DFT results

r2SCAN run on KBa₂VO₅ (I4/mcm, tetragonal) finished: elastic shear modulus = 31 GPa, tensile modulus = 80 GPa
r2SCAN run on Ba₂NiRhP₂ (Cmc2₁, orthorhombic) finished: elastic shear modulus = 32 GPa, tensile modulus = 84 GPa
r2SCAN run on Ca3GeSi2O9 (P-1) finished: elastic shear modulus = 47 GPa, tensile modulus = 120 GPa
r2SCAN run on HfTa₃Ni₂ (Fmm2, orthorhombic) finished: elastic shear modulus = 59 GPa, tensile modulus = 163 GPa
r²SCAN+U run on Ni(HF₂)₃ (P1̄, triclinic) finished: elastic shear modulus = 6 GPa, tensile modulus = 16 GPa
r2SCAN run on Pr2NiZn (P21/m) finished: elastic shear modulus = 12 GPa, tensile modulus = 33 GPa
r²SCAN+rVV10 run on NaGeN (P6₃mc, hexagonal) finished: elastic shear modulus = 41 GPa, tensile modulus = 104 GPa
r²SCAN+rVV10 run on In₂Ga₃Sb₃As₂ (Imm2, orthorhombic) finished: elastic shear modulus = 32 GPa, tensile modulus = 82 GPa